## hexagonal wurtzite Al0.67Sc0.33N(0001) slab between the Ti-terminated (111) surfaces of two TiN electrodes shorted together, 8 cation planes thick, ordered alloy with zigzag chains of the rarer cation, rock-salt TiN strained to fit the film, abrupt single-domain model, with 1/3 H added for each outermost cation at its top interface, polarized away from the top interface, planes counted from the interface that the polarization points away from
r2SCAN+rVV10 results
remark: not checked against measurements; the electrode is strained by up to 5.6%
mean cation Bader charge in cation plane 7: 2.22 e
mean cation Bader charge in cation plane 8: 1.74 e